DFT results

DFT-r2SCAN gives NiV3O6 (No. 206) a formation energy from the elements of -2.35 eV per atom.
DFT-r2SCAN gives Sc12Hf6Ti6C17 (No. 164) a V/N of 14.4 A^3/atom.
DFT-r2SCAN predicts that Y2WIr3 (No. 166) has a formation energy from the elements of -0.77 eV per atom.
r²SCAN+rVV10 predicts that Bi2Mg10Te7 (Imm2) has a crystallographic density Dx of 4.14 g/cm3, an E_hull (compound itself excluded from the hull) of 37 meV/atom and a cohesive energy per atom of 2.94 eV per atom.
DFT-r2SCAN predicts that Rb2Sr2TiNb2O10 (No. 37) has a mean specific surface energy of the Wulff polyhedron of 0.34 J/m² and an area fraction of the dominant facet family in the Wulff shape of 73 %.
DFT-r2SCAN predicts that the (11-22) surface plane of SrPtSb (No. 187) has a workfunction of 3.73 eV.
r²SCAN+U gives BaMnP2O7 (No. 2) a formation energy from the elements of -2.80 eV per atom.
DFT-HSE06 gives LaSc(BO3)2 (P-1) a calculated band-gap energy of 6.74 eV.
r²SCAN+U gives Cs16Li16Co7O28(SO4) (No. 1) (remark: the magnetic order is undecided) a magnetic moment of 0.07 μB per atom.
r²SCAN+rVV10 gives the (2-1-13) surface plane of W3Te4 (No. 148) a workfunction of 5.11 eV.
DFT-r2SCAN gives Ti3Mo4 (No. 166) a bulk modulus K of 182 GPa.
DFT-HSE06 predicts that TiSi2O6 (C2) has a calculated band-gap energy of 6.16 eV.